{"formula": "4H-silicon carbide", "case": "defect pair of Si-site vanadium and Si-site Sc, on the quasi-cubic site of Si and the quasi-cubic site of Si, net spin 0 μB at charge 0 and 1 μB at charge -1, in a metastable form at charge 0", "xc": "r2SCAN meta-GGA", "remark": "such barriers missed their lab check, and real ones can be far lower", "classical capture barrier from the configuration-coordinate curves (electron capture at charge 0) [eV]": 0.57, "Marcus capture barrier (electron capture at charge 0) [eV]": 0.54, "classical capture barrier from the configuration-coordinate curves (hole capture at charge -1) [eV]": 1.15, "Marcus capture barrier (hole capture at charge -1) [eV]": 1.06}